First-principles data

Compound & Space group & System & Functional & Surface energy σ [J/m²] \\
\hline
(210) TaSe4 surface & P4/mcc & Se termination above Se, Se and Se & DFT (r2SCAN) & 0.1 \\